First-principles data

[HSE06] trigonal ordered Zr₀.₅Ti₁.₅CS (P3m1), neutral Ti monovacancy (site 3 of 3), periodic cell with 32 atoms: DOS within ~0.4 eV of E_F = 0.245 states/eV per atom